Simulation summary

crystal  symmetry  method  ΔHf [eV/atom]
Ni2PdBe2  I4/mmm  DFT (r2SCAN)  -0.37